Computed values

* TaIrTe4 in Pmn21, +1% biaxial strain in the (001) plane: PBE+D3(BJ) calculated VBM–CBM gap 0.00 eV
* PbSnSSe in Amm2: LDA calculated VBM–CBM gap 0.36 eV
* rhombohedral Ga2AsBr in R3m, rhombohedral, (0001) in-plane biaxial strain of +0.5%: LDA calculated VBM–CBM gap 0.99 eV
* trigonal CuGeSb2S5 in P3m1, trigonal, (0001) in-plane biaxial strain of -0.5%: LDA (VWN) calculated VBM–CBM gap 0.00 eV